DFT results

Calculations on the reaction Al* + F* + HCOOH(g) → Al(HCOO)* + HF(g) at a top Al atom (originally bonded to 3 N and 3 F) on AlN(0001) with 3 F per 4 outermost Al atoms (1.33 nm² slab cell) with RPBE//r²SCAN+rVV10 (remark: not checked against measurements; the polar slab has an unscreened field) yield a reaction energy of the ligand uptake step of -0.89 eV.

With ωB97M-V/SMD//B3LYP-D4, we obtain for the intermediate in the aqueous cleavage of the Si-O bond of Si(OH)3-OC(O)CH3 (a cluster model of deposited SiO2) by OH⁻ (3 further explicit waters, etchant at 1 mol/L, associative path; at this point: adduct) a Si–O(leaving group) Wiberg bond index of 0.38, a partial charge on the central Si from IAO population analysis of 1.87 e and an IAO partial charge of the leaving oxygen atom of -0.65 e.

With r2SCAN, we obtain for vacancy-mediated Ir diffusion in molybdenum monocarbide (P6̄m2, no. 187) (substitutional on the C site, paired with V_C) (remark: this method missed its lab check; may not be converged with the cell's size; an upper bound) an Ea for diffusion at constant cv of 2.02 eV.

With r2SCAN, we obtain for a pair made of Ga-site Al and a N self-interstitial (Al_Ga–Nᵢ) in hexagonal gallium mononitride (charge +2, C1 symmetry, local vibrational mode: the 2nd highest of 8) a mode frequency (harmonic) of 794 cm^-1, a harmonic vibrational frequency (72-site supercell, single k-point) of 802 cm^-1 and a harmonic wavenumber after ¹⁴N → ¹⁵N isotope substitution at an N site 1.84 Å from the defect Al atom of 786 cm^-1.